## V12Al3C8 (space group P63/mcm, hexagonal), isolated P solute atom
DFT-r2SCAN results
remark: it replaces Al; with a chemical potential of -0.76 eV for the replaced atom
heat of solution from its element: -0.43 eV

## ordered Sn0.75Ge0.25 (space group P-4m2, tetragonal), isolated W solute atom
DFT-r2SCAN results
remark: it replaces Sn; with a chemical potential of 0.0 eV for the replaced atom
heat of solution from its element: 3.51 eV

## CoB (space group Pnma, orthorhombic), isolated Rh solute atom
DFT-r2SCAN results
remark: it replaces Co; with a chemical potential of -0.57 eV for the replaced atom
heat of solution from its element: -0.25 eV

## CaIrZn3 (space group P4/nmm), dilute Cu solute
DFT-r2SCAN results
remark: it replaces Ir; with a chemical potential of -0.81 eV for the replaced atom
heat of solution from its element: -0.05 eV